We ran r2SCAN+U+rVV10 on Mn2RhI6 (C2/m) and found that its effective mass of holes in the b direction is 0.40 m_e and its m_h* at 21° from [101] is 22 m_e.